{"compound": "trigonal platinum(IV) sulfide", "space_group": "P-3m1, #164", "system": "free-standing 2D crystal, layer count 3", "method": "r2SCAN meta-GGA", "harmonic mean of the directional hole effective masses [m_e]": 0.898}
{"compound": "rhombohedral Sb2SSeTe", "space_group": "R3m, #160", "method": "r²SCAN+D4", "remark": "doubtful", "harmonic mean of the directional hole effective masses [m_e]": 0.320}
{"compound": "Na2Sb2Te3Se", "space_group": "Pm", "method": "DFT (PBEsol)", "remark": "doubtful", "harmonic mean of the directional hole effective masses [m_e]": 0.506}
{"compound": "SiS2", "space_group": "P42/nmc", "system": "sheet, 4 layers", "method": "RPBE+D3", "remark": "doubtful", "harmonic mean of the directional hole effective masses [m_e]": 0.648}
{"compound": "monoclinic Zr2TiSi3O12", "space_group": "P2, #3", "method": "DFT (PBEsol)", "remark": "doubtful", "harmonic mean of the directional hole effective masses [m_e]": 2.203}
{"compound": "monoclinic ordered Sc0.5Al0.5BN2", "space_group": "Pm, #6", "method": "DFT (PBEsol)", "harmonic mean of the directional hole effective masses [m_e]": 1.254, "highest Gamma-point phonon wavenumber of the calculated cell [cm⁻¹]": 1061}
{"compound": "ScGaBiAlO6", "space_group": "R3", "method": "DFT (PBEsol)", "harmonic mean of the directional hole effective masses [m_e]": 1.658}
{"compound": "tetragonal ordered Ba0.5Sr0.5HfO3", "space_group": "I-42m, #121", "method": "DFT (PBE)", "remark": "doubtful", "harmonic mean of the directional hole effective masses [m_e]": 2.256}
{"compound": "GaBAl6P8", "space_group": "P1", "method": "r2SCAN meta-GGA", "harmonic mean of the directional hole effective masses [m_e]": 0.350, "ΔH_mix relative to GaAl3P4 (Cc) and BAl3P4 (Cc) [meV per atom]": 5.289}
{"compound": "rhombohedral NiTiCl6", "space_group": "R3, #146", "method": "DFT (PBEsol)", "remark": "doubtful", "harmonic mean of the directional hole effective masses [m_e]": 3.457}
{"compound": "HfSn2GeSi2N8", "space_group": "Pm", "method": "DFT (PBEsol)", "remark": "doubtful", "harmonic mean of the directional hole effective masses [m_e]": 1.210}
{"compound": "rhombohedral ordered Al0.5In0.5GaS3", "space_group": "R3, #146", "method": "rSCAN", "harmonic mean of the directional hole effective masses [m_e]": 0.642}
{"compound": "trigonal ordered SrAl0.75Ga0.25SiH", "space_group": "P3m1, #156", "method": "DFT (PBEsol)", "remark": "doubtful: the gap is so narrow that the bands may be inverted", "harmonic mean of the directional hole effective masses [m_e]": 0.533}
{"compound": "SnSSe", "space_group": "Cm", "method": "PBE+D3(BJ)", "harmonic mean of the directional hole effective masses [m_e]": 0.595}
{"compound": "monoclinic Li2GeSe2S", "space_group": "Cc, #9", "method": "AM05", "remark": "doubtful", "harmonic mean of the directional hole effective masses [m_e]": 1.381}
{"compound": "cubic Ba4S3O", "space_group": "Pm-3m, #221", "method": "DFT-LDA", "harmonic mean of the directional hole effective masses [m_e]": 1.121}
{"compound": "ordered MoS1.5Te0.25Se0.25", "system": "free-standing 2D crystal", "method": "DFT (PBEsol)", "remark": "doubtful", "harmonic mean of the directional hole effective masses [m_e]": 0.642}
{"compound": "cubic Tl6NbAsSe8", "space_group": "P-43m, #215", "method": "DFT (PBE)", "harmonic mean of the directional hole effective masses [m_e]": 1.063, "highest Gamma-point phonon wavenumber of the calculated cell [cm⁻¹]": 305.3, "ΔH_mix relative to Tl3AsSe4 (I-43m) and Tl3NbSe4 (I-43m) [meV per atom]": 3.891}
{"compound": "monoclinic ordered AlP0.2As0.6Sb0.2", "space_group": "Cm, #8", "method": "r2SCAN meta-GGA", "harmonic mean of the directional hole effective masses [m_e]": 0.345}
{"compound": "monoclinic ordered InTe0.25Se0.25S0.5", "space_group": "Cm, #8", "method": "r²SCAN+D3(BJ)", "harmonic mean of the directional hole effective masses [m_e]": 0.312}
{"compound": "rhombohedral MnBi2Se2Te2", "space_group": "R-3m, #166", "method": "PBE+D3(BJ)", "harmonic mean of the directional hole effective masses [m_e]": 0.110, "max. atomic spin moment m_s [μB]": 4.270}
{"compound": "rhombohedral Mg2LaTaO6", "space_group": "R-3, #148", "method": "DFT (PBEsol)", "remark": "doubtful", "harmonic mean of the directional hole effective masses [m_e]": 1.676}
{"compound": "monoclinic Be2LaScO5", "space_group": "Cc, #9", "method": "DFT (PBE)", "harmonic mean of the directional hole effective masses [m_e]": 1.242}
{"compound": "monoclinic ordered Bi2Se0.5S2Te0.5", "space_group": "Cm, #8", "method": "PBE+D3", "harmonic mean of the directional hole effective masses [m_e]": 0.288, "ΔH_mix relative to Bi4Se5Te (C2/m) and Bi4S5Te (C2/m) [meV per atom]": 3.563}
{"compound": "tetragonal ordered AlP0.25As0.5Sb0.25", "space_group": "P-42m, #111", "method": "DFT (PBE)", "harmonic mean of the directional hole effective masses [m_e]": 0.221, "G_H [GPa]": 37.77, "aggregate Young's modulus Y (VRH) [GPa]": 94.89, "c11 [GPa]": 99.83, "c12 [GPa]": 47.22, "c13 [GPa]": 47.33}
{"compound": "NaNbSeS", "space_group": "P-6m2", "method": "DFT-LDA", "remark": "doubtful", "harmonic mean of the directional hole effective masses [m_e]": 0.658}
{"compound": "monoclinic ordered HfGe0.5Si1.5N4", "space_group": "Pm, #6", "method": "DFT (PBEsol)", "remark": "doubtful", "harmonic mean of the directional hole effective masses [m_e]": 1.924}
{"compound": "rhombohedral LaYAl2O6", "space_group": "R32, #155", "method": "DFT-LDA", "harmonic mean of the directional hole effective masses [m_e]": 0.968, "highest Gamma-point phonon wavenumber of the calculated cell [cm⁻¹]": 768.2}
{"compound": "beta-hafnium nitride iodide", "system": "free-standing 2D crystal, layer count 2", "method": "DFT-LDA", "harmonic mean of the directional hole effective masses [m_e]": 0.435}
{"compound": "monoclinic zinc aluminum selenide", "space_group": "C2, #5", "method": "mBJ", "remark": "doubtful", "harmonic mean of the directional hole effective masses [m_e]": 0.664}
{"compound": "Rb2Sn4Cl5Br5", "space_group": "Cm", "method": "DFT (PBE)", "remark": "doubtful", "harmonic mean of the directional hole effective masses [m_e]": 2.429}
{"compound": "trigonal HfSiC2", "space_group": "P3m1, #156", "method": "GLLB-SC", "harmonic mean of the directional hole effective masses [m_e]": 0.918}